* Be2ZnCd5S8 in C2, monoclinic: MACE-MPA-0 (machine-learned potential) cell volume per atom 21.8 Å3/atom
* PoBiBr in P3m1, +3% uniaxial strain along [11-20]: HSE06+D3 cell volume per atom 36.3 Å3/atom
* AlB4NP4 in R3m, rhombohedral: DFT-PBEsol cell volume per atom 11.6 Å3/atom
* TiW3CN3 in P3m1, trigonal: MACE-MPA-0 (machine-learned potential) cell volume per atom 10.0 Å3/atom
* Cu3VSe4 in P-43m, started as P-43m: DFT-PBEsol cell volume per atom 21.1 Å3/atom
* HgCu5 in P-62m, hexagonal: r2SCAN+D4+SOC cell volume per atom 12.8 Å3/atom
* PtVGeSi in P4mm, tetragonal: r2SCAN+rVV10 cell volume per atom 14.4 Å3/atom
* BeHg3SeTe3 in Amm2, orthorhombic: MS2 cell volume per atom 29.7 Å3/atom
* GaAl3N3As in P3m1, trigonal: WC cell volume per atom 13.3 Å3/atom
* BaAs3 in C2/m, monoclinic, [001] axis strained uniaxially by +1%: AM05 cell volume per atom 27.8 Å3/atom
* Ni3Ge in P63/mmc: DFT-HSE06 cell volume per atom 11.0 Å3/atom
* Pb2GeSi in R3m, rhombohedral: PET-MAD-S 1.6 (machine-learned potential) cell volume per atom 31.1 Å3/atom
* La2Ir3GeSi4 in P-4m2, tetragonal, P = 1.5 GPa: BEEF-vdW cell volume per atom 18.2 Å3/atom
* ScFeGe in I4/mmm, tetragonal, ferromagnetically ordered: DFT-r2SCAN (remark: doubtful: it relaxed to a cell whose proportions differ from the given one's by over 8%) cell volume per atom 16.5 Å3/atom
* Co2OS in I-42d, tetragonal: DFT-r2SCAN (remark: not the ground state; doubtful) cell volume per atom 12.1 Å3/atom
* RbFeF6 in R-3m, rhombohedral: DFT-PBEsol cell volume per atom 15.4 Å3/atom